Calculations on gaseous InCl2(NEtMe) (name: dichloro(ethylmethylamido)indium) with ωB97M-V//ωB97X-D3(BJ) yield a negative-ion energy change on relaxing from the neutral's geometry of -1.45 eV.

With ωB97M-V//ωB97X-D3(BJ), we obtain for gaseous RuEt (name: ethylruthenium) (remark: a species has a lower, rearranged form; spin-contaminated) a negative-ion energy change on relaxing from the neutral's geometry of -0.01 eV.

Calculations on gaseous RuO4 (name: ruthenium tetroxide) with ωB97M-V//ωB97X-D3(BJ) yield a negative-ion energy change on relaxing from the neutral's geometry of -0.33 eV.

Calculations on gaseous W(CO)(N2) (name: carbonyl(dinitrogen)tungsten) with ωB97M-V//ωB97X-D3(BJ) (remark: a ground state's spin is unsure; spin-contaminated; lacks the spin-orbit correction; not a one-electron transition, so may not be a spectrum's first strong band) yield a negative-ion energy change on relaxing from the neutral's geometry of -0.28 eV.

Calculations on gaseous InF3(CO) (name: carbonyltrifluoroindium) with ωB97M-V//ωB97X-D3(BJ) (remark: the ion is at best metastable) yield a negative-ion energy change on relaxing from the neutral's geometry of -1.40 eV.

With ωB97M-V//ωB97X-D3(BJ), we obtain for gaseous TiMe2 (name: dimethyltitanium) (remark: spin-contaminated) a negative-ion energy change on relaxing from the neutral's geometry of -0.02 eV.

With ωB97M-V//ωB97X-D3(BJ), we obtain for gaseous Ru(Me-amd)(CO) (name: carbonyl(N,N'-dimethylacetamidinato)ruthenium) (remark: spin-contaminated) a negative-ion energy change on relaxing from the neutral's geometry of -0.27 eV.

With ωB97M-V//ωB97X-D3(BJ), we obtain for gaseous Ni(NH2)2 (name: diamidonickel) (remark: a structure keeps a stray imaginary mode) a negative-ion energy change on relaxing from the neutral's geometry of -0.02 eV.

With ωB97M-V//ωB97X-D3(BJ), we obtain for gaseous Ru(OH) (name: hydroxoruthenium) (remark: a ground state's spin is unsure; not a one-electron transition, so may not be a spectrum's first strong band) a negative-ion energy change on relaxing from the neutral's geometry of -0.10 eV.

Calculations on gaseous FeO (name: iron monoxide) with ωB97M-V//ωB97X-D3(BJ) (remark: spin-contaminated) yield a negative-ion energy change on relaxing from the neutral's geometry of -0.03 eV.

With ωB97M-V//ωB97X-D3(BJ), we obtain for gaseous CdO (name: cadmium monoxide) (remark: spin-contaminated; not a one-electron transition, so may not be a spectrum's first strong band; the neutral has a lower form) a negative-ion energy change on relaxing from the neutral's geometry of -0.01 eV.

Calculations on gaseous Pt(OAc) (name: (acetato)platinum) with ωB97M-V//ωB97X-D3(BJ) yield an E(anion, rearranged minimum) − E(anion, neutral geometry) of -0.55 eV.

With ωB97M-V//ωB97X-D3(BJ), we obtain for gaseous IrF3(NH2) (name: amidotrifluoroiridium) a negative-ion energy change on relaxing from the neutral's geometry of -0.29 eV.

With ωB97M-V//ωB97X-D3(BJ), we obtain for gaseous FeBr(CO)4 (name: bromotetracarbonyliron) a negative-ion energy change on relaxing from the neutral's geometry of -0.69 eV.

With ωB97M-V//ωB97X-D3(BJ), we obtain for gaseous ZrO (name: zirconium monoxide) (remark: a ground state's spin is unsure; spin-contaminated) a negative-ion energy change on relaxing from the neutral's geometry of -0.04 eV.

With ωB97M-V//ωB97X-D3(BJ), we obtain for gaseous ZrCl2I (name: dichloroiodozirconium) (remark: a ground state's spin is unsure; spin-contaminated) a negative-ion energy change on relaxing from the neutral's geometry of -0.22 eV.